AlGa3TeSeS2 (space group P1), P1 order with 0% unlike pairs by rev-vdW-DF2 (remark: doubtful: it relaxed to a cell whose proportions differ from the given one's by over 8%) → volume 24.8 Å³ per atom
NbIr2Al5 (space group I4/mmm), on the lattice of NbNi2Al5 by revTPSS → density of states within about 0.2 eV of the Fermi level 0.111 states/eV per atom